DFT results

tetragonal Ba1 O3 Zr1 (I4/mcm), neutral vacancy on the Ba sublattice, Ba-rich by r²SCAN -> unrelaxed formation energy 10.43 eV, change of net moment 1.9 μB
tetragonal Ag1 Al3 As2 Se2 (P-4m2), neutral vacancy on the Al sublattice, site 2f at 0.5 0.5 0.26, Al-rich by r²SCAN -> unrelaxed formation energy 4.67 eV
monoclinic La2 O5 Si1 (C2/c), P substitutional on Si, site 8f at 0.17 0.4 0.56, in the growth that favours it most by r2SCAN with HSE06 band edges (remark: further charges may be stable) -> formation energy with Fermi level at valence band top (charge +1) -3.44 eV, formation energy with Fermi level at valence band top (charge -1) 6.10 eV
Nb2Al (P42/mnm), (110) surface, ending in half a plane of Al over Nb by r²SCAN -> work function 4.22 eV
Na2CoGeO4 (Pc), (011) surface, ending in half a plane of Na over O, from the bulk band edges by r2SCAN+U -> ionization potential 5.42 eV
monoclinic Ba1 O3 Se1(1 1 -1) (P2_1/m), terminated by O over SeO by r²SCAN -> surface energy 0.32 J/m²
cubic Al3 Ga1 Sb4 (P-43m), neutral vacancy on the Ga sublattice, Ga-rich by r2SCAN+rVV10 -> unrelaxed formation energy 3.20 eV
YNiAl (P-62m), (11-21) surface, ending in 2 Ni over 2 Y by r²SCAN -> work function 3.36 eV
brannerite-type ZnV2O6 (C2/m), Cl substitutional on O, site 4i at 0.35 0 0.89, in the growth that favours it most by r2SCAN with HSE06 band edges -> formation energy with Fermi level in mid gap 0.67 eV
monoclinic ZrO2, S_i diffusion, +2 charge state by r²SCAN (remark: this method missed its lab check) -> migration barrier (within the (1 0 0) plane) 2.39 eV
hexagonal Au5 Rb1(0001) (P6/mmm), terminated by a half layer of RbAu2 over 3 Au by r²SCAN -> surface energy 0.89 J/m²
cubic Cr1 Ge1(1 1 1) (P2_13), terminated by Cr over 2 Ge by r²SCAN -> work function 4.13 eV